Computed values

Formula	System	Theory	Remark	Lower limit of the common logarithm of the Mo(110)-to-SiO<sub>2</sub> uptake-rate ratio at 250 °C	Upper limit of log10 of the uptake rate on Mo(110) over that on SiO<sub>2</sub> at 250 °C
clean molybdenum (110) versus OH-terminated amorphous SiO<sub>2</sub> (4.1 OH/nm²)	initial uptake of MoCl5 after the inhibitor HCOOH (100 Pa; a layer with a one-molecule gap in each cell wherever it stays), P<sub>prec</sub> = 10 Pa	transition-state theory on optB88-vdW//r2SCAN+rVV10 (no better than guessing on published processes)	r2SCAN+rVV10 missed its lab check on sticking probabilities; first steps on ideal surfaces, not a film's selectivity; one patch of a glass that a learned potential made; the limits are for a further step that takes 1 s or no time; the slab has a lower form; this approach missed its lab check on selectivity; uptake on SiO2 may be too low	6.8	11.6